Calculated properties

Formula, Symmetry, System, Method, Remark, Result
Al(CH₃)₂* + WCl₆* → Al(CH₃)₂Cl* + WCl₅* on W(110), -, -, harmonic transition-state theory on RPBE//rev-vdW-DF2, no saddle was found on the path; further bonds break past the saddle, "common logarithm of the rate constant of the forward reaction in s⁻¹ per site, at 200 °C and unit coverages 12.0; common logarithm of the rate constant of the forward reaction in s⁻¹ per site, at 300 °C and unit coverages 12.1; common logarithm of the rate constant of the forward reaction in s⁻¹ per site, at 400 °C and unit coverages 12.2; log10 of the reverse rate coefficient in s⁻¹ per surface site at 300 °C, for unit coverages of the reacting species -12.2"
V_O near the orthorhombic Hf₀.₅Zr₀.₅O₂(100)/amorphous SiO₂ interface, -, "0.3 Å into the orthorhombic Hf0.5Zr0.5O2 from interface 2, total charge 0, reaction: the O vacancy + H2 → 2 H on its cations", RPBE + transition-state theory with a kT/h prefactor, one path at one site in one model; may include a change elsewhere in the stack; not checked against measurements, log₁₀ of the forward reaction rate (s⁻¹) including zero-point energy at 125 °C -6.9; log₁₀ of the forward reaction rate (s⁻¹) including zero-point energy at 400 °C 1.4; log10(k_rev/s⁻¹) with zero-point energy correction at 125 °C -1.4; log10(k_rev/s⁻¹) with zero-point energy correction at 400 °C 4.7
zinc-blende ZnSe, "F-43m, No. 216", "Ag(Zn), minimum-energy configuration at every charge state", DFT-r2SCAN, not checked against measurements, "lowest eigenvalue of the elastic dipole tensor in charge state 0 (positive for lattice expansion) 0.6 eV; middle principal value of the elastic dipole tensor Pij at q = 0 (positive = expands the crystal) 3.7 eV; elastic dipole tensor, max. principal value (q = 0, > 0 for expansion) 3.7 eV"
ferroelectric LiTaO₃, "R3c, No. 161", Au(Li), r2SCAN with HSE06 band edges, "spin-orbit coupling matters here, and is left out; less sure for a partly filled d or f shell; a charge may not be stable; the host's gap is unsure", transition level ε(+2/+3) measured from the VBM 2.01 eV; transition level ε(+2/+3) measured down from the CBM 3.43 eV